DFT results

When BeCsH3 in C2/m is calculated with DFT-r2SCAN, the shear modulus is 6.4 GPa, the Young's modulus is 16.6 GPa, the Poisson ratio is 0.29, the density is 2.84 g/cm³, the hydrostatic bulk modulus is 12.9 GPa and the universal anisotropy index is 1.7.